Calculated properties

formula; space group; theory; calculated Eg^dir [eV]
Ni4Nb2O9; Pbcn; r²SCAN+U+rVV10; 2.89